With HSE06 hybrid DFT, we obtain for substitutional sulfur on the oxygen site paired with substitutional sulfur on the oxygen site in alpha-quartz O₂Si [No. 154] (charge +1, spin 1/2, about C2 symmetry, nucleus: S with 2 Si at 2.13 to 2.15 Å, part of the defect and with the most spin, mean of 2 alike) (remark: the isotropic part lacks core polarization) a smallest-magnitude principal value of the ³³S hyperfine tensor of 17.6 MHz, a principal component of A(³³S) with the second-largest magnitude of 18.6 MHz and a largest-magnitude principal value of the ³³S hyperfine tensor of 158 MHz. Calculations on substitutional sulfur on the nitrogen site paired with substitutional sulfur on the nitrogen site in wurtzite AlN [No. 186] (charge -1, spin 1/2, about Cs symmetry, nucleus: S with 4 Al at 2.21 to 2.37 Å, part of the defect, 3.35 Å from the atom with the most spin) with HSE06 hybrid DFT (remark: the isotropic part lacks core polarization) yield a smallest-magnitude principal value of the ³³S hyperfine tensor of 0.44 MHz, a principal component of A(³³S) with the second-largest magnitude of 0.50 MHz and a largest-magnitude principal value of the ³³S hyperfine tensor of 0.67 MHz.